Calculated properties

Crystal	Symmetry	Case	Method	Remark	Result
ZnMgSe2	P-4m2	-	GGA-PBEsol	-	theoretical smallest direct gap 1.750 eV
W5Ta4	P-3m1	-	r²SCAN	-	volume 16.7 Å³/atom
GaCo4Y	F-43m	-3% uniaxial strain along [001]	rMS-RPBEl	-	theoretical band gap 0.00 eV
SrAgGa	Imm2	-	AM05	-	density of states within about 0.2 eV of the Fermi level 0.494 states/eV per atom
SnSr2SiO6	P21	-	r²SCAN	-	formation energy -2.73 eV/atom
MgTe	F-43m	-1.2% uniaxial strain along [110]	PBEsol on HSE06 bands + SOC	-	electron mobility at 300 K (mean over directions) 440.0 cm²/(V s); electron mobility at 300 K (along the stress) 433.4 cm²/(V s); electron mobility at 300 K (across the stress, on average) 443.2 cm²/(V s); hole mobility at 300 K (mean over directions) 38.90 cm²/(V s); hole mobility at 300 K (along the stress) 60.91 cm²/(V s); hole mobility at 300 K (across the stress, on average) 27.90 cm²/(V s)
MoVF6	R-3	+0.75% uniaxial strain along [11-20]	GGA-PBEsol	-	largest spin moment on one atom 1.853 μB; energy relative to the unstrained cell 0.069 meV/atom; uniaxial stress, positive in tension 0.227 GPa
BiInNa2Cl6	R3	-	SevenNet-l3i5 (machine-learned potential)	-	elastic constant C44 6.29 GPa; Poisson's ratio (Hill average) 0.347; longitudinal speed of sound in a polycrystal 2.599 km/s; transverse speed of sound in a polycrystal 1.258 km/s; elastic Debye temperature 134.4 K
Y2C3N6	C2/m	-1.5% biaxial strain in the (001) plane	LDA	-	volume 11.8 Å³/atom
Co3Si	P63/mmc	+3% biaxial strain in the (10-10) plane	GFN1-xTB (tight binding)	-	volume 10.8 Å³/atom
Al2GaLuO6	R3m	-	AM05	-	volume 10.6 Å³/atom
Ga2CuLiSe2S2	C2	+1.2% biaxial strain in the (010) plane	HSE	without LO-TO splitting	highest zone-center phonon frequency 368 cm-1
Li2Ti	P6/mmm	-	LDA	-	density of states within about 0.2 eV of the Fermi level 0.852 states/eV per atom; mean Fermi velocity 3.424 10⁵ m/s
CuAgMo3Ti3	R3	-	HSE12	-	theoretical band gap 0.00 eV
Al4NAs3	Pmm2	-	r²SCAN	-	density 3.786 g/cm³; mean distance to the nearest neighbour 2.186 Å; lattice constant a 3.778 Å; lattice constant b 7.677 Å; lattice constant c 5.243 Å; mean distance from the Al site to its first shell of neighbours 2.210 Å
Ti3ZrN2	Imma	at 2 GPa	GGA-PBEsol	-	volume 12.8 Å³/atom